Calculated properties

Calculations on the O_i-F_i complex in Si-I (charge 0, spin 1/2, about Cs symmetry, nucleus: Si with 4 Si at 2.35 to 2.37 Å, 3.16 Å from the atom with the most spin, mean of 2 alike) with PBEsol on HSE06 geometries (remark: this charge is never the stable one; the isotropic part lacks core polarization) yield an isotropic ²⁹Si hyperfine coupling a of -31.0 MHz and an axial ²⁹Si hyperfine coupling b (A∥ = a + 2b) of 0.58 MHz.